Q: What does PET-OMat-S (machine-learned potential) give for hexagonal Pd<sub>6</sub>AlBBi (space group P-6)?
A: The bulk modulus B is 135 GPa.